DFT results

## scheelite SrWO₄ (001), 11.8-Å-thick slab
HSE06@PBE results
electron affinity: 2.14 eV

## monoclinic TiS₃ (titanium sulfide) [P2₁/m], isolated sheet, 2L
LDA results
electron affinity: 5.35 eV

## rhombohedral SnPbSTe (112̄0) [R3m], 6.6-Å-thick slab
PBE results
electron affinity: 3.98 eV

## monoclinic ordered InTe₀.₂₅Se₀.₂₅S₀.₅ [Cm], isolated sheet, 1 ML
PBE+D3(BJ) results
remark: doubtful
electron affinity: 4.44 eV

## WTe2, sheet, under +2% of biaxial strain in its plane
PBEsol results
electron affinity: 3.87 eV

## tetragonal LiBeAs (lithium beryllium arsenide) [P4/nmm], (100) surface plane, 5.6-Å-thick slab
HSE06@PBE results
electron affinity: 3.49 eV

## wurtzite ZnS [P63mc], (10-10) surface, 13.1 Å film
PBEsol results
electron affinity: 3.73 eV
experiment: ZnS (cubic, F-43m): electron affinity 3.9 eV (298 K)

## tetragonal Ba₂HfO₄ (barium hafnium oxide) [I4/mmm], (001) surface plane, 20.3-Å-thick slab
PBE results
electron affinity: 0.94 eV